DFT results

Crystal	Symmetry	Case	Theory	Remark	A$_{iso}$(¹¹¹Cd) [MHz]	Anisotropic ¹¹¹Cd hyperfine coupling constant b (A∥ = a + 2b) [MHz]
diamond (C)	-	substitutional Cd ($\mathrm{Cd_{C}}$), charge -1, spin 1/2, about C3v symmetry, nucleus: Cd with 12 C at 1.90 to 2.60 Å, part of the defect, 1.94 Å from the atom with the most spin	DD-PBE0 on HSE06 geometries	the isotropic part lacks core polarization	276	-161
wurtzite GaN	P63mc	Cd on Ga's site next to In on Ga's site, charge +1, spin 1, about C1 symmetry, nucleus: Cd with 4 N at 2.11 to 2.20 Å, part of the defect, 2.19 Å from the atom with the most spin	r2SCAN on HSE06 geometries	the isotropic part lacks core polarization	227	12.2